Calculated properties

Si, F(i)-B(Si) associate | HSE06 hybrid DFT | binding energy Eb (energy cost of separating the pair) for Fermi energy at the valence band edge: 0.64 eV | binding energy Eb (energy cost of separating the pair) for Fermi energy at mid-gap: 0.64 eV | binding energy Eb (energy cost of separating the pair) for Fermi energy at the conduction band edge: -0.04 eV | binding energy Eb (energy cost of separating the pair) for neutral defects: 1.78 eV